{"compound": "C6H3N3O9", "space_group": "#4", "method": "r²SCAN+SOC", "spin-splitting energy ΔE (VB) [meV]": 0.00, "spin splitting Δ_CB [meV]": 0.00}